DFT results

formula & symmetry & method & remark & energy relative to the Cmcm structure [meV/atom] \\
\hline
nickel boride (NiB) & No. 141 & HISS & doubtful: it includes the strain energy of another functional's geometry & 37.50 \\
wolframite-type MgMoO$_4$ & No. 13 & rVV10 & - & -3.65 \\